PET-OMAD-S+D3(BJ) (machine-learned potential) gives Sr₂SI₂ (space group R3̄m) a lowest q = 0 optical phonon frequency ν_opt (minus sign if imaginary) of 49.65 cm⁻¹.